We ran r2SCAN + transition-state theory on O-site vacancy in a low-density amorphous InGaZnO4 model (5.53 g/cm³) (simulation cell of 168 atoms, sample ID 6) (remark: a learned potential made the glass; not checked against measurements) and found that its log10 of the defect diffusivity in cm²/s, charge +2, 100 °C is -17.6, its log10 of the defect diffusivity in cm²/s, charge +2, 200 °C is -14.2, its log10 of the defect diffusivity in cm²/s, charge +2, 300 °C is -12.0 and its log10 of the defect diffusivity in cm²/s, charge +2, 400 °C is -10.5.
When H interstitial in amorphous In-Zn-O (In:Zn = 1:5) (simulation cell of 150 atoms, sample ID 4) is calculated with HSE06 (relaxed in HSE06) + transition-state theory with r2SCAN prefactors (remark: a learned potential made the glass; the activation energy is too high, to judge by measurements), the log10 of the defect diffusivity in cm²/s, charge +1, 100 °C is -15.9, the log10 of the defect diffusivity in cm²/s, charge +1, 200 °C is -13.1, the log10 of the defect diffusivity in cm²/s, charge +1, 300 °C is -11.3 and the log10 of the defect diffusivity in cm²/s, charge +1, 400 °C is -10.1.
When V_O defect in amorphous In-Ga-Zn oxide, In/Ga/Zn = 2/3/1 (simulation cell of 174 atoms, sample ID 3) is calculated with HSE06 + transition-state theory with r2SCAN prefactors (remark: a learned potential made the glass; not checked against measurements), the log10 of the defect diffusivity in cm²/s, charge +2, 100 °C is -20.7, the log10 of the defect diffusivity in cm²/s, charge +2, 200 °C is -16.9, the log10 of the defect diffusivity in cm²/s, charge +2, 300 °C is -14.4 and the log10 of the defect diffusivity in cm²/s, charge +2, 400 °C is -12.7.
When V_O defect in amorphous In-Ga-Zn oxide, In/Ga/Zn = 3/1/2 (mean over samples) is calculated with HISS + transition-state theory with r2SCAN prefactors (remark: a learned potential made the glass; not checked against measurements), the log10 of the defect diffusivity in cm²/s, charge +2, 100 °C is -22.4, the log10 of the defect diffusivity in cm²/s, charge +2, 200 °C is -17.8, the log10 of the defect diffusivity in cm²/s, charge +2, 300 °C is -14.8 and the log10 of the defect diffusivity in cm²/s, charge +2, 400 °C is -12.8.
When V_O defect in amorphous In-Ga-Zn oxide, In/Ga/Zn = 1/4/1 (simulation cell of 174 atoms, sample ID 5) is calculated with HSE06 (relaxed in HSE06) + transition-state theory with r2SCAN prefactors (remark: a learned potential made the glass; not checked against measurements), the log10 of the defect diffusivity in cm²/s, charge +2, 100 °C is -20.6, the log10 of the defect diffusivity in cm²/s, charge +2, 200 °C is -16.4, the log10 of the defect diffusivity in cm²/s, charge +2, 300 °C is -13.7 and the log10 of the defect diffusivity in cm²/s, charge +2, 400 °C is -11.9.
When V_O in amorphous Ga-Zn-O (Ga:Zn = 1:5 at. ratio) (simulation cell of 150 atoms, sample ID 5) is calculated with DD-PBE0 + transition-state theory with r2SCAN prefactors (remark: a learned potential made the glass; not checked against measurements), the log10 of the effective defect diffusivity in cm²/s at 100 °C, Fermi level at the conduction band minimum, including trapping at charge 0 is -36.4, the log10 of the effective defect diffusivity in cm²/s at 200 °C, Fermi level at the conduction band minimum, including trapping at charge 0 is -28.8, the log10 of the effective defect diffusivity in cm²/s at 300 °C, Fermi level at the conduction band minimum, including trapping at charge 0 is -23.8 and the log10 of the effective defect diffusivity in cm²/s at 400 °C, Fermi level at the conduction band minimum, including trapping at charge 0 is -20.3.
We ran DD-PBE0 + transition-state theory with r2SCAN prefactors on V_O defect in amorphous In-Ga-Zn oxide, In/Ga/Zn = 1/1/4 (simulation cell of 156 atoms, sample ID 3) (remark: a learned potential made the glass; not checked against measurements; the highest saddle's energy is only estimated) and found that its log10 of the defect diffusivity in cm²/s, charge +2, 100 °C is -20.9, its log10 of the defect diffusivity in cm²/s, charge +2, 200 °C is -16.8, its log10 of the defect diffusivity in cm²/s, charge +2, 300 °C is -14.2 and its log10 of the defect diffusivity in cm²/s, charge +2, 400 °C is -12.3.
When amorphous Ga2O3 with an O vacancy (simulation cell of 180 atoms, sample ID 8) is calculated with HSE06 (relaxed in HSE06) + transition-state theory with r2SCAN prefactors (remark: a learned potential made the glass; not checked against measurements), the log10 of the effective defect diffusivity in cm²/s at 100 °C, Fermi level at the conduction band minimum, including trapping at charge 0 is -38.6, the log10 of the effective defect diffusivity in cm²/s at 200 °C, Fermi level at the conduction band minimum, including trapping at charge 0 is -30.6, the log10 of the effective defect diffusivity in cm²/s at 300 °C, Fermi level at the conduction band minimum, including trapping at charge 0 is -25.4 and the log10 of the effective defect diffusivity in cm²/s at 400 °C, Fermi level at the conduction band minimum, including trapping at charge 0 is -21.7.
We ran HSE06 + transition-state theory with r2SCAN prefactors on V_O defect in amorphous In-Ga-Zn oxide, In/Ga/Zn = 4/2/3 (simulation cell of 168 atoms, sample ID 6) (remark: a learned potential made the glass; not checked against measurements; corrected for the glass's own relaxation) and found that its log10 of the effective defect diffusivity in cm²/s at 100 °C, Fermi level at the conduction band minimum, including trapping at charge 0 is -17.6, its log10 of the effective defect diffusivity in cm²/s at 200 °C, Fermi level at the conduction band minimum, including trapping at charge 0 is -13.9, its log10 of the effective defect diffusivity in cm²/s at 300 °C, Fermi level at the conduction band minimum, including trapping at charge 0 is -11.7 and its log10 of the effective defect diffusivity in cm²/s at 400 °C, Fermi level at the conduction band minimum, including trapping at charge 0 is -10.2.
We ran HSE06 (relaxed in HSE06) + transition-state theory with r2SCAN prefactors on V_O defect in amorphous In-Ga-Zn oxide, In/Ga/Zn = 3/1/1 (simulation cell of 168 atoms, sample ID 4) (remark: a learned potential made the glass; not checked against measurements) and found that its log10 of the defect diffusivity in cm²/s, charge +2, 100 °C is -17.8, its log10 of the defect diffusivity in cm²/s, charge +2, 200 °C is -14.3, its log10 of the defect diffusivity in cm²/s, charge +2, 300 °C is -12.1 and its log10 of the defect diffusivity in cm²/s, charge +2, 400 °C is -10.5.
We ran HISS + transition-state theory with r2SCAN prefactors on H_i defect in amorphous In-Ga-Zn oxide, cation ratio In:Ga:Zn = 5:1:3 (simulation cell of 168 atoms, sample ID 6) (remark: a learned potential made the glass; the activation energy is too high, to judge by measurements) and found that its log10 of the defect diffusivity in cm²/s, charge +1, 100 °C is -21.1, its log10 of the defect diffusivity in cm²/s, charge +1, 200 °C is -16.5, its log10 of the defect diffusivity in cm²/s, charge +1, 300 °C is -13.5 and its log10 of the defect diffusivity in cm²/s, charge +1, 400 °C is -11.5.
We ran HISS + transition-state theory with r2SCAN prefactors on H_i defect in amorphous In-Ga-Zn oxide, cation ratio In:Ga:Zn = 2:1:3 (mean over samples) (remark: a learned potential made the glass; the activation energy is too high, to judge by measurements) and found that its log10 of the effective defect diffusivity in cm²/s at 100 °C, Fermi level at the conduction band minimum, including trapping at charge -1 is -20.2, its log10 of the effective defect diffusivity in cm²/s at 200 °C, Fermi level at the conduction band minimum, including trapping at charge -1 is -16.2, its log10 of the effective defect diffusivity in cm²/s at 300 °C, Fermi level at the conduction band minimum, including trapping at charge -1 is -13.5 and its log10 of the effective defect diffusivity in cm²/s at 400 °C, Fermi level at the conduction band minimum, including trapping at charge -1 is -11.7.
When V_O defect in amorphous In-Ga-Zn oxide, In/Ga/Zn = 2/1/2 (mean over samples) is calculated with HSE06 + transition-state theory with r2SCAN prefactors (remark: a learned potential made the glass; not checked against measurements), the log10 of the effective defect diffusivity in cm²/s at 100 °C, Fermi level at the conduction band minimum, including trapping at charge 0 is -20.6, the log10 of the effective defect diffusivity in cm²/s at 200 °C, Fermi level at the conduction band minimum, including trapping at charge 0 is -16.6, the log10 of the effective defect diffusivity in cm²/s at 300 °C, Fermi level at the conduction band minimum, including trapping at charge 0 is -14.0 and the log10 of the effective defect diffusivity in cm²/s at 400 °C, Fermi level at the conduction band minimum, including trapping at charge 0 is -12.2.
We ran r2SCAN + transition-state theory on an O vacancy in amorphous In-Zn oxide (In:Zn = 2:1) (168-atom sample no. 4) (remark: a learned potential made the glass; not checked against measurements) and found that its log10 of the defect diffusivity in cm²/s, charge +2, 100 °C is -16.8, its log10 of the defect diffusivity in cm²/s, charge +2, 200 °C is -13.5, its log10 of the defect diffusivity in cm²/s, charge +2, 300 °C is -11.3 and its log10 of the defect diffusivity in cm²/s, charge +2, 400 °C is -9.8.
When an O vacancy in amorphous In-Ga oxide (In:Ga = 1:1) (180-atom sample no. 5) is calculated with HSE06 (relaxed in HSE06) + transition-state theory with r2SCAN prefactors (remark: a learned potential made the glass; not checked against measurements), the log10 of the effective defect diffusivity in cm²/s at 100 °C, Fermi level at the conduction band minimum, including trapping at charge 0 is -14.5, the log10 of the effective defect diffusivity in cm²/s at 200 °C, Fermi level at the conduction band minimum, including trapping at charge 0 is -11.9, the log10 of the effective defect diffusivity in cm²/s at 300 °C, Fermi level at the conduction band minimum, including trapping at charge 0 is -10.1 and the log10 of the effective defect diffusivity in cm²/s at 400 °C, Fermi level at the conduction band minimum, including trapping at charge 0 is -8.9.
We ran DD-PBE0 + transition-state theory with r2SCAN prefactors on an O vacancy in amorphous In-Ga oxide (In:Ga = 1:5) (180-atom sample no. 7) (remark: a learned potential made the glass; not checked against measurements) and found that its log10 of the effective defect diffusivity in cm²/s at 100 °C, Fermi level at the conduction band minimum, including trapping at charge 0 is -31.1, its log10 of the effective defect diffusivity in cm²/s at 200 °C, Fermi level at the conduction band minimum, including trapping at charge 0 is -24.6, its log10 of the effective defect diffusivity in cm²/s at 300 °C, Fermi level at the conduction band minimum, including trapping at charge 0 is -20.4 and its log10 of the effective defect diffusivity in cm²/s at 400 °C, Fermi level at the conduction band minimum, including trapping at charge 0 is -17.5.
When interstitial H in amorphous In-Ga-Zn oxide (In:Ga:Zn = 2:2:1) (168-atom sample no. 4) is calculated with r2SCAN + transition-state theory (remark: a learned potential made the glass; the activation energy is too high, to judge by measurements), the log10 of the defect diffusivity in cm²/s, charge +1, 100 °C is -18.9, the log10 of the defect diffusivity in cm²/s, charge +1, 200 °C is -15.4, the log10 of the defect diffusivity in cm²/s, charge +1, 300 °C is -13.1 and the log10 of the defect diffusivity in cm²/s, charge +1, 400 °C is -11.6.
We ran r2SCAN + transition-state theory on V_O defect in amorphous In-Ga-Zn oxide, In/Ga/Zn = 5/1/6 (simulation cell of 162 atoms, sample ID 2) (remark: a learned potential made the glass; not checked against measurements; corrected for the glass's own relaxation) and found that its log10 of the effective defect diffusivity in cm²/s at 300 °C, Fermi level at the conduction band minimum, including trapping at charge 0 is -12.5 and its log10 of the effective defect diffusivity in cm²/s at 400 °C, Fermi level at the conduction band minimum, including trapping at charge 0 is -10.6.
We ran HSE06 + transition-state theory with r2SCAN prefactors on H interstitial in amorphous In-Ga-O (In:Ga = 2:1) (simulation cell of 180 atoms, sample ID 4) (remark: a learned potential made the glass; the activation energy is too high, to judge by measurements) and found that its log10 of the defect diffusivity in cm²/s, charge +1, 100 °C is -18.1, its log10 of the defect diffusivity in cm²/s, charge +1, 200 °C is -14.7, its log10 of the defect diffusivity in cm²/s, charge +1, 300 °C is -12.5 and its log10 of the defect diffusivity in cm²/s, charge +1, 400 °C is -10.9.
When interstitial H in amorphous Ga-Zn oxide (Ga:Zn = 1:1) (162-atom sample no. 8) is calculated with HSE06 + transition-state theory with r2SCAN prefactors (remark: a learned potential made the glass; the activation energy is too high, to judge by measurements), the log10 of the effective defect diffusivity in cm²/s at 100 °C, Fermi level at the conduction band minimum, including trapping at charge -1 is -16.1, the log10 of the effective defect diffusivity in cm²/s at 200 °C, Fermi level at the conduction band minimum, including trapping at charge -1 is -13.0, the log10 of the effective defect diffusivity in cm²/s at 300 °C, Fermi level at the conduction band minimum, including trapping at charge -1 is -11.0 and the log10 of the effective defect diffusivity in cm²/s at 400 °C, Fermi level at the conduction band minimum, including trapping at charge -1 is -9.7.
We ran HSE06 (relaxed in HSE06) + transition-state theory with r2SCAN prefactors on V_O in amorphous In-Zn-O (In:Zn = 1:1 at. ratio) (simulation cell of 162 atoms, sample ID 1) (remark: a learned potential made the glass; not checked against measurements; corrected for the glass's own relaxation) and found that its log10 of the effective defect diffusivity in cm²/s at 100 °C, Fermi level at the conduction band minimum, including trapping at charge 0 is -16.3, its log10 of the effective defect diffusivity in cm²/s at 200 °C, Fermi level at the conduction band minimum, including trapping at charge 0 is -13.1, its log10 of the effective defect diffusivity in cm²/s at 300 °C, Fermi level at the conduction band minimum, including trapping at charge 0 is -11.1 and its log10 of the effective defect diffusivity in cm²/s at 400 °C, Fermi level at the conduction band minimum, including trapping at charge 0 is -9.7.
When H_i defect in amorphous In-Ga-Zn oxide, cation ratio In:Ga:Zn = 10:1:1 (simulation cell of 177 atoms, sample ID 5) is calculated with HSE06 + transition-state theory with r2SCAN prefactors (remark: a learned potential made the glass; the activation energy is too high, to judge by measurements), the log10 of the defect diffusivity in cm²/s, charge +1, 100 °C is -19.1, the log10 of the defect diffusivity in cm²/s, charge +1, 200 °C is -15.4, the log10 of the defect diffusivity in cm²/s, charge +1, 300 °C is -12.9 and the log10 of the defect diffusivity in cm²/s, charge +1, 400 °C is -11.1.
When an O vacancy in amorphous In-Ga oxide (In:Ga = 1:2) (180-atom sample no. 4) is calculated with HISS + transition-state theory with r2SCAN prefactors (remark: a learned potential made the glass; not checked against measurements; corrected for the glass's own relaxation), the log10 of the effective defect diffusivity in cm²/s at 100 °C, Fermi level at the conduction band minimum, including trapping at charge 0 is -26.6, the log10 of the effective defect diffusivity in cm²/s at 200 °C, Fermi level at the conduction band minimum, including trapping at charge 0 is -21.0, the log10 of the effective defect diffusivity in cm²/s at 300 °C, Fermi level at the conduction band minimum, including trapping at charge 0 is -17.4 and the log10 of the effective defect diffusivity in cm²/s at 400 °C, Fermi level at the conduction band minimum, including trapping at charge 0 is -14.8.
We ran HSE06 + transition-state theory with r2SCAN prefactors on H_i defect in amorphous In-Ga-Zn oxide, cation ratio In:Ga:Zn = 1:2:1 (simulation cell of 171 atoms, sample ID 4) (remark: a learned potential made the glass; the activation energy is too high, to judge by measurements) and found that its log10 of the defect diffusivity in cm²/s, charge +1, 100 °C is -20.3, its log10 of the defect diffusivity in cm²/s, charge +1, 200 °C is -16.3, its log10 of the defect diffusivity in cm²/s, charge +1, 300 °C is -13.8 and its log10 of the defect diffusivity in cm²/s, charge +1, 400 °C is -12.0.